HISS gives an O vacancy holding two H in amorphous In-Ga-Zn oxide (In:Ga:Zn = 2:1:2) (7 sampled sites that can trap electrons, Fermi level at the conduction band minimum) (remark: a learned potential made the glass; not checked against measurements) a fraction of sites for which q = +2 is the stable charge state of 100 %.
HSE06 (relaxed in HSE06) predicts that vacant O site in amorphous InGaZnO4 (64 sites able to capture electrons sampled, EF − E_CBM = 0) (remark: a learned potential made the glass; not checked against measurements) has a fraction of sites for which q = +2 is the stable charge state of 61 % and a fraction of sites for which q = 0 is the stable charge state of 39 %.